transition-state theory on HSE06-D3(BJ)//r²SCAN+rVV10 predicts that the reaction O-H* + SiPh(OMe)3 → O-SiPh(OMe)2* + MeOH (SiPh(OMe)3 = trimethoxy(phenyl)silane) on amorphous Al2O3 with 7.2 OH per nm² (2.22 nm² cell, gas at 10 Pa) (remark: r2SCAN+rVV10 missed its lab check on sticking probabilities; a higher saddle may lie on the way; an unconfirmed saddle; from a constrained structure, not a true saddle; one patch of a glass that a learned potential made; the saddle may be that of another motion; the slab has a lower form) has a Arrhenius activation energy of the reaction from the adsorbed state (250 °C) of 1.15 eV, a log10 of the rate constant of the reaction from the adsorbed state in s⁻¹ (250 °C) of 0.8, a log10 of the reverse rate constant in s⁻¹ (250 °C) of -0.6 and a log10 of the reaction probability per collision (250 °C) of -4.9.